Simulation summary

According to PBEsol, Pd2SrSi2 in I4/mmm (geometry optimized at the r²SCAN level) has a Fermi velocity averaged over the Fermi surface of 6.22 ×10⁵ m/s.
At the PBEsol level, the band of the symmetric N-H stretch of hydrogen-bonded NH2 bonded to Si (the lower in wavenumber of 2 such; 2 modes per cell) at the reacting site after the step N-MoF5* + NH3 → N-MoF4(NH2)* + HF (earlier: MoF6 binds at N-H and loses F as HF; one surface proton had also moved) on β-Si3N4(0001) with 6.0 NH2 and 6.0 NH per nm² (1.5 nm² cell) (remark: such values missed their lab check in r2SCAN+rVV10; the product may have lower forms) shows an intensity-weighted band center in the harmonic approximation of 3324 cm-1.
According to r2SCAN+rVV10, a C atom (bonded to 3 H and S) of intact adsorbed MeSO3H on bare TiN(100) surface (at a coverage of 0.86/nm²) (remark: at best metastable, as a reacted form is lower) has a d(C–H) of 1.09 Å, a d(C–S) of 1.75 Å and a Δz above the uppermost heavy atom of the adsorbate-free surface of 3.4 Å.
According to LDA, lanthanum-doped zinc blende Ga0.75Sc0.25N, 4.17 at.% on the cation sublattice (stress-free, Ga34Sc12La2N48 SQS supercell, one configuration) (remark: not checked against measurements) has a lattice constant a of 4.585 Å.
At the PBEsol level, Cu diffusion along the (10-12)[1-210] symmetric tilt grain boundary in hcp Ru (remark: the same calculation in r2SCAN missed its lab check; may depend on the cell's width) shows an activation energy difference relative to bulk diffusion, along the easiest direction of -1.07 eV and a minimum Qgb plus segregation energy, relative to lattice diffusion of -1.68 eV.
According to RPA@PBEsol//r2SCAN+rVV10, adsorption system of HF on hydroxylated HfO2(-111) (monoclinic phase), 2.3 terminal and 2.3 bridging OH nm^-2 (intact molecule, surface coverage 0.76 nm^-2) (remark: not checked against measurements; at best metastable, as a reacted form is lower in r2SCAN+rVV10) has a ΔE_ads (negative means binding) of -0.54 eV.
According to r²SCAN, an O atom (bonded to 1 In, 1 Ga and 1 Zn; 3.76 Å from the defect) at an O vacancy (charge +2; the missing O was bonded to 3 In and 1 Ga; nearest metals Ga at 2.1 Å, In at 2.4 Å, In at 2.4 Å, In at 2.6 Å and In at 3.1 Å) in underdense amorphous InGaZnO4 of density 5.53 g/cm³ (remark: not checked against measurements; a learned potential made the glass; without the cell's charged background, about 0.2 eV higher per unit of positive charge; with the core hole its sign may differ) has an initial-state oxygen 1s core-electron binding energy minus its mean value in the film without defects of 0.00 eV and an initial-state ΔBE(O 1s) vs. the same atom without the defect of 0.42 eV.
According to HSE06, B32 CdLi (geometry optimized at the r²SCAN level) has a ρλ at constant λ of 10.1 ×10⁻¹⁶ Ω m².
According to ωB97M-V//ωB97X-D3(BJ), the gas-phase dissociative ionization e⁻ + SnH2Me → SnHMe + H⁺ + 2 e⁻ (remark: not checked against measurements) has a thermochemical threshold at 0 K of 15.46 eV.
At the r2SCAN+rVV10 level, (dimethylamino)trimethylsilane adsorbed on GaN(0001), with OH on three in four of the top Ga atoms and H2O on the rest (1.05 nm² cell) (remark: the polar slab has an unscreened field; the slab has a lower form) shows an adsorption-induced change in cell dipole moment, positive with the positive end outward of 0.25 e Å, a ΔE_ZPE of adsorption of 0.04 eV and an adsorption entropy ΔS_ads at 250 °C and 1 bar, harmonic approximation of -187 J/(mol K).
According to r2SCAN on r2SCAN+rVV10 geometries, an O atom (in H2O4Ru; bonded to H and Ru, and to Si of the surface; one of 2 alike) of reacted RuO4 (split into Ru (on Si), 2 × OH (with H from the slab, on Si) and 2 × O (on Si)) on hydrogen-passivated Si(111) surface with one H per outermost Si atom (at a coverage of 0.87/nm²) (remark: other products may be lower) has a ground-state Bader charge of O of -1.40 e, a Bader charge on core-ionised O, counting the hole's positive charge of -0.86 e and a Bader electrons gained by the adsorbate upon core-hole creation (overestimates the charge transfer) of 0.30.
According to r2SCAN+rVV10, a short-circuited TiC(001)/KNbO3(001)/TiC(001) heterostructure with KNbO3 in the tetragonal P4mm phase (17 cation planes thick, ending in NbO2, rock-salt TiC strained to fit the film, abrupt single-domain model) (remark: the same calculation in HSE06 missed its lab check; the electrode is strained by up to 8.1%; sensitive to the k-mesh; carriers spilled into the film in r2SCAN+rVV10, so barriers and fields reflect a pinned band edge, not the interface) has an electron barrier height for polarization directed away from the interface of -0.11 eV, a conduction-band offset from the electrode Fermi level (P toward the interface) of -0.44 eV, a hole barrier Φh at the interface with negative bound polarization charge of 2.09 eV and a hole Schottky barrier height with polarization pointing toward the interface of 2.42 eV.
According to HSE06 on r2SCAN geometries, an In atom (bonded to 6 O; to 7 O without the defect; 3.28 Å from the defect) at interstitial H (charge -1; as a hydroxyl; nearest metals Ga at 2.4 Å, Ga at 2.5 Å, In at 2.7 Å, In at 2.7 Å and Ga at 2.7 Å) in indium gallium oxide (amorphous, 1 In per 1 Ga) (remark: such values missed their lab check, which had only other elements; a learned potential made the glass; metals trap two of the electrons, and in HSE06 such forms are almost never as stable as charge +1; includes a lasting rearrangement of the glass) has a ¹¹⁵In NMR quadrupolar coupling parameter C_Q of -174 MHz.
At the transition-state theory on rev-vdW-DF2//r2SCAN+rVV10 level, the reaction O-H* + CCTBA → O-Co2(CO)6(C6H10·H)* (CCTBA = dicobalt hexacarbonyl tert-butylacetylene) on amorphous SiO2 surface with an OH density of 4.1 nm⁻² (1.45 nm² supercell, gas pressure 10 Pa) (remark: this method missed its lab check on sticking probabilities; one patch of a glass that a learned potential made; the adsorbed and transition states count from slightly different forms of the surface; the product can fall back, so it assumes a further step that takes 1 s; the reference surface relaxed to a lower form; the slab has a lower form; with estimated vibrations) shows a log10(net TOF / s⁻¹) at 150 °C, without competing reactions of -13.7, a log10(net TOF / s⁻¹) at 250 °C, without competing reactions of -14.2, a log10(net TOF / s⁻¹) at 350 °C, without competing reactions of -14.6 and a log10(net TOF / s⁻¹) at 450 °C, without competing reactions of -14.8.
At the LAK on r2SCAN+rVV10 geometries level, 2H-WSe2 (P63/mmc) substitutionally doped with vanadium to 3.2×10²⁰ cm⁻³ (2% of the tungsten sites) (layered crystal in bulk form, neutral dopant superlattice, r2SCAN+rVV10 cell parameters of the undoped host, SOC excluded) (remark: the same calculation in HSE06 missed its lab check) shows an optical (conductivity) effective mass of holes in the c direction (undoped host, RBA, same carrier density) of 0.886 m₀ and an optical effective mass in the plane normal to c of the pure host with the Fermi level rigidly shifted to give the same hole density of 0.801 m₀.
At the CCSD(T)//ωB97X-D3(BJ) level, the gas-phase ion-pair formation e⁻ + CF3C≡CF → C3F3⁺ + F⁻ + e⁻ (parent molecule: tetrafluoropropyne) (remark: not checked against measurements) shows a thermochemical threshold at 0 K of 9.79 eV.